Simulation summary

[r2SCAN] hexagonal La₂Mn₃Cu₉As₇ in P6̄, hexagonal: 5d orbital population per La atom (occupied states) = 2.2, 4f orbital population per La atom (occupied states) = 0.2, mean energy of the filled lanthanum 4f states measured from the Fermi level = -2.10 eV, 3d orbital population per Mn atom (occupied states) = 5.5, mean energy of the filled manganese 3d states measured from the Fermi level = -3.76 eV, 3d orbital population per Cu atom (occupied states) = 9.7
[r2SCAN+rVV10] Rb2TaOCl5 in I4mm: 4p orbital population per Rb atom (occupied states) = 6.0, band center ε_4p − E_VBM of occupied Rb states = -8.74 eV, 5d orbital population per Ta atom (occupied states) = 2.7, band center ε_5d − E_VBM of occupied Ta states = -3.05 eV, 2p orbital population per O atom (occupied states) = 4.7, band center ε_2p − E_VBM of occupied O states = -2.10 eV
[r2SCAN+rVV10] KSbPo2 in C2/c: 6p orbital population per Po atom (occupied states) = 4.5, band center ε_6p − E_VBM of occupied Po states = -1.55 eV
[r2SCAN] Y5MgRu4 in P4/mmm: 4d orbital population per Y atom (occupied states) = 2.1, mean energy of the filled yttrium 4d states measured from the Fermi level = -1.79 eV, 4d orbital population per Ru atom (occupied states) = 7.5, mean energy of the filled ruthenium 4d states measured from the Fermi level = -1.55 eV